First-principles data

ordered Pb$_2$SnSe$_{2.5}$Te$_{0.5}$ [P3m1, No. 156], neutral Se vacancy (site 5 of 5), 36-atom cell | DFT (PBEsol) | calculated HOMO-LUMO energy gap ΔE$_{HL}$ 0.000 eV
open-framework Si (Si24), substitutional Ag dopant (site 1 of 3), 8.33% Ag | r2SCAN meta-GGA | calculated HOMO-LUMO energy gap ΔE$_{HL}$ 0.000 eV
W$_3$Se$_2$Te$_4$ [P3m1, No. 156], Ta incorporated on the W sublattice (site 2 of 3), 1 in 12 | r2SCAN meta-GGA | calculated HOMO-LUMO energy gap ΔE$_{HL}$ 0.000 eV
LiTaCoAl [F-43m], neutral Ta-on-Li antisite, 32-atom cell | DD-RSH-CAM (remark: doubtful: the moment doesn't fit the electron count, so bands are partly filled on this k-mesh) | calculated HOMO-LUMO energy gap ΔE$_{HL}$ 0.000 eV | total magnetization of the cell 7.498 Bohr magnetons | largest atomic spin magnetic moment 2.007 Bohr magnetons
CaNi4O8 [R-3m] | DFT-LDA (remark: doubtful: the moment doesn't fit the electron count, so bands are partly filled on this k-mesh) | calculated HOMO-LUMO energy gap ΔE$_{HL}$ 0.000 eV
ZrSe$_3$ (zirconium selenide) [P2$_1$/m, No. 11], Bi incorporated on the Se sublattice (site 3 of 3), 8.33% Bi | r²SCAN+D3(BJ)-ATM | calculated HOMO-LUMO energy gap ΔE$_{HL}$ 0.000 eV
Ga$_7$P$_3$AsSb$_3$ [Cm, No. 8], neutral Ga vacancy (site 7 of 7), 42-atom cell | DFT (PBEsol) | calculated HOMO-LUMO energy gap ΔE$_{HL}$ 0.000 eV
SnS$_2$ (tin sulfide) [Fd$\bar{3}$m, No. 227], Fe incorporated on the Sn sublattice, 6.25% Fe | DD-r²SCANH | calculated HOMO-LUMO energy gap ΔE$_{HL}$ 2.128 eV | total magnetization of the cell 2 Bohr magnetons | largest atomic spin magnetic moment 2.514 Bohr magnetons